crystal	space group	case	theory	result
Co₁₇PrEr	R3m	-	PBE	formation energy -0.07 eV/atom
AuOH	Fddd	-	BLYP	shear modulus (Hill average) 33.08 GPa; Young's modulus (Hill average) 89.17 GPa
ZnCdO₂	R3m	-	MACE-MPA-0+D3(BJ) (machine-learned potential)	formation energy -1.31 eV/atom
rock salt MgS	-	+2% biaxial strain in (001), no Poisson relaxation	GLLB-SC	hole mass (harmonic mean over directions) 0.584 m_e
NbTaHf₂C₄	C2/m	-	PBEsol	density of states within about 0.2 eV of the Fermi level 0.293 states/eV per atom
TiPtAl2	Fm-3m	+1% uniaxial strain along [110]	CHGNet 0.3.0 (machine-learned potential)	volume 14.8 Å³/atom
Sn₄Ge₃C	P4̄3m	uniaxially strained by +2.4% along [111]	PBEsol	lattice constant a 5.865 Å; density 5.805 g/cm³; mean distance to the nearest neighbour 2.417 Å; shortest distance from Sn to its first shell of neighbours 2.289 Å; longest distance from Sn to its first shell of neighbours 2.310 Å; mean transverse strain -0.544 %
VMoW₂S₈	Pmm2	uniaxially strained by +2% along [001]	GFN1-xTB (tight binding)	density of states within about 0.4 eV of the Fermi level 0.442 states/eV per atom; energy relative to the unstrained cell 3.071 meV/atom; uniaxial stress, positive in tension 2.860 GPa